Simulation summary

TiF in P63mc, at 10 GPa
functional: DFT (r2SCAN)
remark: doubtful: it includes the strain energy of another functional's geometry
enthalpy difference with respect to the P42/mmc structure: -184.4 meV atom⁻¹